Simulation summary

With PBE, we obtain for GaInN2 (space group P-4m2) (ε_[100] = +1%, uniaxial) a cell volume per atom of 14 Å3/atom.

Calculations on SnPdCuAg (space group Pm) (-2.4% biaxial strain parallel to (100)) with SevenNet-0 (machine-learned potential) yield a cell volume per atom of 17 Å3/atom.

With PET-MAD-S 1.6 (machine-learned potential), we obtain for TaSbO5 (space group I4mm) (at 15 gigapascals) a cell volume per atom of 16 Å3/atom.

With PBEsol, we obtain for ZrHf (space group P-6m2) a cell volume per atom of 22 Å3/atom.

With LDA, we obtain for TiPt7Si5Ge3 (space group Pm) (+1.5% uniaxial strain along [100]) a cell volume per atom of 15 Å3/atom.

Calculations on AlGa5N6 (space group Cm) (+3% biaxial strain parallel to (100)) with RPBE yield a cell volume per atom of 12 Å3/atom.

With PBEsol, we obtain for Pb2SSe (space group P4/mmm) a cell volume per atom of 27 Å3/atom.

Calculations on MoSi2-type Al2Fe (space group I4/mmm) with PET-OMat-S (machine-learned potential) yield a cell volume per atom of 13 Å3/atom.